Calculations on the (110) surface of MgRuGa in I4mm (13.5 Å film) with HSEsol+SOC (remark: doubtful: it includes the strain energy of another functional's geometry) yield a surface energy γ of 1.8 J m-2.